Simulation summary

crystal	case	theory	remark	emission width at 0 K (hole capture at charge +1) [eV]
baddeleyite-type hafnia	vacancy-W pair (v_{O}–W_{Hf}), O sublattice position coordinated by 4 Hf atoms, mean separation 2.20 Å, total spin magnetization 2 μB (charge state +2), 1 μB (charge state +1), metastable state of the +2 defect	HISS	the host also self-traps holes; such values missed their lab check	0.49